Within r²SCAN+rVV10, monoclinic AuBiAgTe3 (space group P2_1/m, No. 11) is found to have a V_zz at the Au nucleus of 27.4 ×10²¹ V/m², an asymmetry parameter of the electric field gradient at Au of 0.96, a size of the Au NMR quadrupolar coupling C_Q of 362 MHz and a highest-frequency Au NQR line of 207 MHz.